Simulation summary

aqueous cleavage of the Si-Sb bond of SiH2(OH)-SbH2 (a cluster model of antimony-doped silicon) by HF2⁻, 3 additional explicit H₂O, etchant at 1 mol L⁻¹, associative reaction path by PBE0-D3(BJ)/SMD//B3LYP-D4 (remark: this method missed its lab check; in ωB97M-V/SMD it lies below a neighboring minimum, so is no barrier from that side) → Gibbs energy of the second transition state relative to the separated reactants (Si-Sb breaks and H transfer, 25 °C) 32.7 kJ/mol